{"compound": "isolated Zr adatom on an unsupported 1T-ZrS2 monolayer", "method": "r2SCAN+rVV10", "remark": "such values missed their lab check", "E(0/−1) - E_VBM [eV]": 1.41, "E_CBM - E(0/−1) [eV]": 0.12, "defect level ε(0/-1) with respect to the vacuum level [eV]": -5.39, "E(−1/−2) - E_VBM [eV]": 1.75, "E_CBM - E(−1/−2) [eV]": -0.21, "defect level ε(-1/-2) with respect to the vacuum level [eV]": -5.05}
{"compound": "a-InGaZnO4 (6.9 OH/nm²)", "system": "C atom (bonded to H and 2 C; one of 3 alike) of intact adsorbed MgCp2, coverage 0.86 × 10¹⁴ cm⁻²", "method": "HSE06 ΔSCF on r2SCAN+rVV10 geometries", "remark": "its lab check passed, but had no case like this; one small patch, and a learned potential made the glass; the surface is metastable, as it has a lower form; partly dissociated, with a bond stretched by over 18%; a bond of the surface opens", "C 1s XPS peak position on a binding-energy scale zeroed at the adsorbate-free surface's vacuum level and calibrated with one measured line [eV]": 288.74}